TiNi6Ge6 (P6/mmm), (10-11) surface, 3.8 Å film by PBEsol -> calculated bandgap 0.00 eV
ZnAl₆SnN₈ (zinc aluminum tin nitride) (No. 111), Ga at the Al position (site 3 of 3), 1 in every 12 substituted by r²SCAN -> lattice parameter a 4.497 Å, unit-cell parameter c 8.868 Å, average bond length at the dopant site (4 nearest neighbors) 1.957 Å, relative change in mean atomic volume 0.552 %
PdFeCl4 (I-4), neutral Cl vacancy, 24-atom cell by r²SCAN -> total magnetization of the cell 17 Bohr magnetons, largest atomic spin magnetic moment 3.722 Bohr magnetons
V8CdIr7 (Fmmm), close pair by HSE06 (remark: doubtful: it includes the strain energy of another functional's geometry) -> pair interaction energy (negative = attractive) 0.512 eV
TiNb2Mo (Fm-3m), (110) surface, 6.8 Å film by SG4 (remark: doubtful: it includes the strain energy of another functional's geometry) -> surface energy 2.47 J/m^2
stannite Cu₂HgSnSe₄, Nb at the Sn position, 1 in every 4 substituted by HSE06 -> ΔE_sub -0.17 eV
Y-Pt-In compound Y₂Pt₂In (No. 127), (100) surface plane, d_slab = 3.8 Å by PBEsol -> surface energy 1.46 J/m^2
Sn₃Ge₄Se₂Te₅ (No. 8) by HSE06 -> calculated widest band gap in the vicinity of the Fermi level 0.384 eV, calculated occupied-unoccupied gap 0.384 eV